cubic ordered FeSi0.25Ge0.75 [Im-3m] by DFT (LDA) (remark: doubtful: it includes the strain energy of another functional's geometry) → ΔE_mix vs. Pm-3m FeSi and Pm-3m FeGe 26.89 meV/atom
tetragonal ordered FeSi0.5Ge0.5 [P4/mmm] by rMS-RPBEl → ΔE_mix vs. Pm-3m FeSi and Pm-3m FeGe 39.92 meV/atom